First-principles data

## CuAu-type InGaAs₂, Sn_In-Te_As, an ordered alloy
hybrid DFT (HSE06) results
complex binding energy for EF at the VBM (positive if bound): -0.44 eV
complex binding energy for EF at midgap (positive if bound): -0.44 eV
complex binding energy for EF at the CBM (positive if bound): -0.44 eV
complex binding energy for neutral defects (positive if bound): -0.44 eV